DFT-r2SCAN run on silver in place of an molybdenum atom in amorphous MoN, averaged over sites (remark: not checked against measurements; a learned potential made the glass; some hops end in hardly any well; some hops differ from the host atom's; only 1 site gave a value; sites were chosen for an easy hop of the host's atom) finished: vacancy-hop activation energy relative to Mo self-diffusion (migration barrier difference minus binding energy) = -2.52 eV